Crystal & Symmetry & System & Method & Remark & Result \\
\hline
H-passivated Si(110) & - & reaction H* + H* → H2(g) (recombinative desorption) at two top atoms that surface each other across a trough (Si-H and Ge-H), surface cell area 1.25 nm² & r2SCAN+rVV10 & - & transition-state interatomic distance of the H–H bond made in the reaction 0.77 angstrom; transition-state interatomic distance of the Si–H bond broken in the reaction 2.48 angstrom; transition-state interatomic distance of the Ge–H bond broken in the reaction 2.52 angstrom; lower limit of the transition-state imaginary frequency 265 cm⁻¹ \\
second transition state in the aqueous oxidation of the Si-H bond of Si(GeH3)(SiH3)2-H (a cluster model of SiGe) by HO2⁻ & - & 3 further explicit waters, etchant at 1 mol/L, multistep oxidation; at this point: H-O forms, Si-H breaks and O-O breaks & B3LYP-D4/C-PCM & - & distance between the central Si and the leaving H 1.587 angstrom; imaginary-mode frequency ν$_i$ (magnitude) 697 cm⁻¹ \\
amorphous SiO2 with 4.1 OH per nm² & - & reaction [CHO2]* + Ru(tmm)(CO)3 → [CHO2]Ru(tmm)(CO)2* + CO (Ru(tmm)(CO)3 = tricarbonyl(trimethylenemethane)ruthenium) at a full inhibitor layer of HCOOH (bound by HCOOH + OH* → CHO2* + H2O; 4.1 per nm²), 1.45 nm² cell & r2SCAN+rVV10 & not checked against measurements; an unconfirmed saddle; one patch of a glass that a learned potential made; the slab has a lower form & TS energy relative to separated reactants 1.41 eV; E$_a$ from the adsorbed state 1.95 eV \\
Ru(tmm) adsorbed on Ru(10-15) & - & tmm: trimethylenemethane & r2SCAN+rVV10//rev-vdW-DF2 & the same calculation in rev-vdW-DF2 missed its lab check & reaction energy of formation from solid ruthenium, gaseous CH$_4$ and gaseous H$_2$ 2.56 eV \\
gas-phase dissociation Ga(OEt)2⁺ → Ga(OEt) + OEt⁺ (rearranged) & - & - & ωB97M-V//ωB97X-D3(BJ) & not checked against measurements & dissociation energy at 0 K 0.70 eV \\
gas-phase dissociative ionization e⁻ + InMeF2 → InMeF + F⁺ + 2 e⁻ & - & - & B2GP-PLYP-D3(BJ)//ωB97X-D3(BJ) & not checked against measurements & thermodynamic energy threshold E$_{thr}$ at 0 K 22.09 eV \\
SiCl$_4$ adsorbed on a clean 4H-SiC (11$\bar{2}$0) slab & - & molecular adsorption, coverage 0.93 nm⁻² & HSE06-D3//r2SCAN+rVV10 & the same calculation in r2SCAN+rVV10 missed its lab check; at best metastable, as a reacted form is lower in r2SCAN+rVV10 & E$_{ads}$ (negative for stable adsorption) -0.90 eV \\
(Ba, H) co-doped anatase TiO$_2$ (1 Ba_Ti + 2 H_i in 8 f.u.) & - & most stable configuration found, cell and ions fully relaxed, P1 symmetry, ideal anatase axes (a ≤ b), single-domain response at fixed strain, T = 0 K & LDA & the same calculation in r2SCAN+rVV10 missed its lab check & ΔD/(ε$_0$ ΔE) along a between E = ±1 MV/cm 38.5; P$_{ind}$ at 1 MV/cm along the less polarizable of +a and −a 3.27 μC/cm²; energy storage density at 1 MV/cm along the a axis, in the stiffer sense 1.62 J/cm³; induced polarization along the a axis at 1 MV/cm for the softer field polarity 3.37 μC/cm²; W$_{st}$ (1 MV/cm, E ∥ a, softer sense) 1.69 J/cm³ \\
Ge DB backed by three Ge atoms near the Ge(001)/SiO$_2$ interface & - & 1.1 Å into the Ge from interface 2, total charge 0, reaction: Ge• + H2 → Ge-H + H & LC-ωPBE & one path at one site in one model; not checked against measurements & activation energy of the forward reaction 1.28 eV; activation energy of the reverse reaction 0.09 eV; energy of the final state relative to the initial state 1.19 eV \\
gas-phase dissociative ionization e⁻ + WEtF5 → WEtF4⁺ + F + 2 e⁻ & - & - & B2GP-PLYP-D3(BJ)//ωB97X-D3(BJ) & not checked against measurements & thermodynamic energy threshold E$_{thr}$ at 0 K 12.42 eV \\
conversion of surface-bound N(CH$_3$)$_2$ and N$_2$H$_4$ into surface-bound HN(CH$_3$)$_2$ and NH$_2$NH on Mo(110) & - & - & RPBE//rev-vdW-DF2 & - & E$_a$ relative to separately adsorbed reactants 0.57 eV \\
gaseous HOBr & - & name: hypobromous acid & ωB97M-V//ωB97X-D3(BJ) & - & Br 4p contribution to the orbital occupied by the extra electron in the fragmented anion 99 %; r$_{rms}$ of the excess-electron orbital (fragmented anion) 1.4 angstrom \\
a-In–Ga–Zn–O with cation ratio In:Ga:Zn = 2:2:1 & - & O atom (bonded to 2 In and 1 Zn; 3.55 Å from the defect) at interstitial H (charge +1; as a hydroxyl; nearest metals Zn at 2.5 Å, Zn at 2.6 Å, Ga at 2.7 Å, In at 2.7 Å and In at 2.9 Å) & r2SCAN & such values missed their lab check; a learned potential made the glass & nuclear quadrupole coupling constant C_Q of ¹⁷O 4.90 MHz; η$_Q$ 0.39 \\
diffusion of subsurface B toward the Al-terminated Al$_3$Ta(110) surface & - & 1.4 B/nm², subsurface (≤ 2.15 Å deep) → surface, most stable site of each & rev-vdW-DF2 + harmonic transition-state theory & not checked against measurements; a lower route may have been missed; the saddle leads to a state with a displaced host atom & log₁₀ rate constant (s⁻¹) at 200 °C 0.2; log₁₀ rate constant (s⁻¹) at 300 °C 2.5; log₁₀ rate constant (s⁻¹) at 400 °C 4.1 \\
amorphous In-Ga-Zn oxide (In:Ga:Zn = 1:3:2) & - & Ga atom (bonded to 4 O; 2.75 Å from the defect) at interstitial H (charge +1; as a hydroxyl; nearest metals Ga at 2.4 Å, Zn at 2.6 Å, In at 2.6 Å, Ga at 2.7 Å and Zn at 2.9 Å) & r2SCAN & such values missed their lab check; a learned potential made the glass & C_Q (e²qQ/h) of ⁷¹Ga 18.6 MHz; η$_Q$ 0.17 \\
Si2 W1 & #139 & C11b structure, equibiaxial tension in the (110) plane, out-of-plane stress relaxed & r2SCAN & not checked against measurements; approximate; only a few wavevectors were tested & Cauchy stress at the first lattice instability (soft-phonon type) 31.8 GPa; in-plane equibiaxial strain ΔL/L$_0$ at which the lattice first becomes unstable 8.7 % \\
gaseous [Lu(NEt2)3]2 & - & - & PBE0-D3(BJ) & - & dipole moment μ 0.85 D; HOMO level -5.26 eV; calculated HOMO/LUMO gap, ΔE$_H$-L 4.95 eV; ZPVE 2176.4 kJ/mol; S°_298 1119 J/(mol K); harmonic wavenumber of the strongest infrared band 2924 cm⁻¹ \\
CCHCHC on the (111) surface of rhodium precovered with 4.0 nitrogen atoms per nm² & - & 1.01 nm² surface supercell & rev-vdW-DF2 & this method missed its lab check on clean surfaces & E$_f$ (vs. CH$_4$(g), H$_2$(g)) 4.61 eV; change in adsorption energy relative to the clean surface (positive = weaker binding) 0.64 eV \\
t-phase (P42/nmc) ZrO$_2$ with Y and Ce dopants on 12.5% and 6.25% of the cation sites and compensating vacancies on 3.12% of the O sublattice & - & zero stress, one Zr$_{26}$Y$_4$Ce$_2$O$_{62}$ special quasirandom structure (SQS) & PBEsol & the same calculation in r2SCAN+rVV10 missed its lab check; the tetragonal cell is distorted, and is tetragonal only on average & mean static dielectric constant at fixed strain 34.5; lowest principal static κ at fixed strain 27.7; intermediate principal static dielectric constant (strain-clamped) 35.0; highest principal component of the static clamped-strain permittivity 41.0 \\
H interstitial near the amorphous HfO$_2$/amorphous SiO$_2$ interface & - & z = 0.8 Å into a-SiO$_2$ (z = 0 at interface 1), nearest bonded atoms 1 O at q = +1 and 1 Hf at q = -1 & TASK & one site in one model; shallow levels aren't counted; includes a wider rearrangement of the stack & stable charge state at the a-HfO$_2$ VBM 1 e; charge state of lowest formation energy at the conduction band minimum of amorphous HfO$_2$ -1 e \\
C$_2$H$_5$ adsorbate on Ru/Si-terminated RuSi(110) in the CsCl structure & - & - & rev-vdW-DF2 & this method missed its lab check & E$_f$ (vs. CH$_4$(g), H$_2$(g)) 1.23 eV \\
an isolated pair of neutral Ne and Ir atoms & - & lowest electronic state found, spin-unrestricted & scalar-relativistic r2SCAN & - & ⟨S²⟩ at 0.25 Å 0.76; ⟨S²⟩ at 0.3 Å 0.76; ⟨S²⟩ at 0.35 Å 0.76; ⟨S²⟩ at 0.4 Å 0.76; ⟨S²⟩ at 0.45 Å 0.76; ⟨S²⟩ at 0.5 Å 0.76 \\
aqueous cleavage of the Si-C bond of Si(OH)3-CH=CH2 (a cluster model of a low-k film, as made or after a plasma) by HF2⁻ & - & associative attack at 1 molar etchant, with 3 more water molecules included explicitly & r2SCAN-D4/SMD//B3LYP-D4 & this method missed its lab check & ΔG$_{RC}$ relative to isolated reactants (T = 25 °C) 1.0 kJ/mol; Gibbs free energy of the first transition state (Si-F bond formation) relative to the separated reactants at 25 °C 49.3 kJ/mol; Gibbs energy of the addition intermediate at 25 °C measured from the isolated reactants 26.7 kJ/mol; Gibbs energy of the Si–C cleavage/H-transfer transition state (TS2) at 25 °C measured from the reactants at infinite separation 99.1 kJ/mol; Gibbs free energy of the product complex relative to the separated reactants at 25 °C -103.0 kJ/mol \\
acetic acid adsorbed on Si(111), with one H on each top Si atom & - & coverage 0.87 per nm², reacted: C2H5O2 (with H from the surface, on Si) & HSE06-D3//r2SCAN+rVV10 & not checked against measurements; other products may be lower & ΔE$_{ads}$, reactive, from the gas phase (exothermic < 0) -1.03 eV \\